Calculated properties

Calculations on the point defect Cu_Mg in Rb4Mg3H10 (Cmce) (site 8f at 0 0.12 0.84) with DFT-HSE06 (remark: further charges may be stable) yield a (3+/1+) defect level above the top of the valence band of 0.67 eV, a (3+/1+) defect level below the bottom of the conduction band of 3.80 eV, a (1+/1-) defect level above the top of the valence band of 2.44 eV and a (1+/1-) defect level below the bottom of the conduction band of 2.03 eV. With DFT-r2SCAN, we obtain for the spinel ZnSc2S4(111) surface (outermost layer a half layer of Sc, subsurface Zn) a mean of the two principal surface stresses (tension positive) of -0.4 N/m. Calculations on the point defect V_Ir in IrSbAs (P2_1/c) (in the growth that favours it most) with r2SCAN with HSE06 band edges (remark: further charges may be stable) yield a defect formation energy at the valence band maximum (q = 0) of 2.96 eV, a defect formation energy at the valence band maximum (q = -1) of 3.57 eV and a defect formation energy at the valence band maximum (q = -2) of 4.54 eV. With DFT-r2SCAN, we obtain for a C_O-Sc_Zr pair in monoclinic zirconium oxide a ΔE relative to the closest pair (lowest found, q = -3, d = 3.88 Å) of -0.37 eV, a ΔE relative to the closest pair (lowest found, q = -3, d = 4.05 Å) of -0.33 eV, a ΔE relative to the closest pair (lowest found, q = -3, d = 4.27 Å) of -0.37 eV, a ΔE relative to the closest pair (lowest found, q = -3, d = 4.4 Å) of -0.41 eV, a ΔE relative to the closest pair (lowest found, q = -3, d = 4.47 Å) of -0.36 eV and a ΔE relative to the closest pair (lowest found, q = -3, d = 4.52 Å) of -0.31 eV.